Computed values

compound; space group; system; theory; calculated VBM–CBM gap [eV]
AgGa2AsS2; F222; -; HSE06; 1.20
ZrSnS2Se2; Pmn21; two-dimensional (2D) nanosheet, 3 ML; HISS; 0.80